Calculated properties

formula, case, functional, remark, ⁷¹Ga quadrupole coupling constant (C_Q) [MHz], η (EFG)
low-density a-InGaZnO4 model with ρ = 5.24 g·cm⁻³, "Ga atom (bonded to 5 O; to 4 O without the defect; 2.52 Å from the defect) at interstitial H (charge -1; as a hydroxyl; nearest metals Ga at 2.5 Å, Ga at 2.7 Å, In at 2.7 Å, Ga at 3.3 Å and Zn at 3.3 Å)", r2SCAN meta-GGA, "such values missed their lab check; a learned potential made the glass; metals trap two of the electrons, and in HSE06 such forms are almost never as stable as charge +1; includes a lasting rearrangement of the glass", -3.5, 0.52